First-principles data

We ran ωB97M-V//ωB97X-D3(BJ) on the gas-phase dissociative ionization e⁻ + Si(CH2tBu)F3 → SiF3⁺ + CH2tBu + 2 e⁻ (remark: not checked against measurements) and found that its thermochemical threshold E$_{th}$(0 K) is 13.32 eV.